Computed values

According to ωB97M-V/SMD//B3LYP-D4, the wet-etch step in which H3PO4 in water breaks the Ga-N bond of the GaN cluster model Ga(OH)2(H2O)-NH2 (3 further explicit waters, etchant at 1 mol/L, a path on which the metal first binds the new group) (remark: this method missed its lab check; the metal has fewer neighbors than in many solids, so may react far more easily than its film; the metal may hold too few waters; ωB97M-V's barriers on metals are below measured ones) has a Gibbs free energy barrier at 25 °C (largest rise from the reactants or any preceding minimum) of 50.3 kJ/mol and a log10 of the per-bond transition state theory rate in s⁻¹ at 25 °C in 1 M etchant of 4.0.
According to optB86b-vdW, a bilayer of GaSe-type Ga2SSe (Se-Ga-Ga-S from the bottom) on H-MoTe2 midway between AbA BccB and AbA CaaC stacking (sites lettered from the bottom, anions in capitals, strained to a common lattice) (remark: not checked against measurements; sensitive to the choice of valence shells) has an energy relative to AbA BccB stacking of 19.50 meV per unit cell and an interlayer separation measured between the facing planes of atoms of 3.469 Å.
At the r2SCAN+rVV10//rev-vdW-DF2 level, Al(CH3)Cl2(ads) → Al(CH3)Cl(ads) + Cl(ads) on the Ni(111) surface (remark: this method puts whole depositions too far uphill; a bond is so stretched that an adsorbate may be little more than its pieces) shows a ΔE_r (each adsorbed species calculated separately) of -0.16 eV.
According to r2SCAN+rVV10, wurtzite ZnO with Li on 25% of the cation sites and B on 25% of the cation sites (stress-free, one quasi-random Zn24Li12B12O48 cell) (remark: not checked against measurements) has a longitudinal acoustic velocity along c (open circuit) of 5.41 km s⁻¹.